Calculated properties

r2SCAN+rVV10 gives interstitial C at the coincidence interface of Si-terminated CoSi2(111) with two sheets of graphene (one solute per 1.10 nm² of interface, 3:7 surface-cell match, rotation angle 10.9°, graphene under 0.1% and 0.1% in-plane strain) (remark: not checked against measurements; an idealized interface, with no sites tried inside the graphene; it's nearly two separate defects in one place; on the faces it's nearly two separate defects) a free-surface segregation energy from its most stable form, which pushes one Co off its site into an interstice, in bulk CoSi2 (negative if bound) (solute on the graphene fracture surface) of 4.32 eV.
DFT (r2SCAN) predicts that the F interstitial at the coincidence-lattice interface between Si-terminated CoSi$_2$(111) and Ru(0001) (A = 0.86 nm² per solute, coincidence lattice of 7:13 surface meshes, azimuthal rotation 5.2°, Ru strained by 2% and 2%) (remark: not checked against measurements; an idealized interface, with no sites tried inside the Ru; the conductor would break within itself first) has a free-surface segregation energy from its most stable form, which pushes one Co off its site into an interstice, in bulk CoSi2 (negative if bound) (solute on the CoSi2 fracture surface) of -3.15 eV.